DFT results

Rh8CoNi (P2/m) by hybrid DFT (HSE06) (remark: doubtful) => alloy formation enthalpy from the R-3m parent compounds Rh4Co and Rh4Ni -3.937 meV atom⁻¹